DFT results

Crystal & Symmetry & Functional & Bulk modulus [GPa] & measured \\
\hline
BeF2 & P42/nmc & r²SCAN+rVV10 & 49 & BeF2 (amorphous): bulk modulus = 19 GPa (adiabatic) \\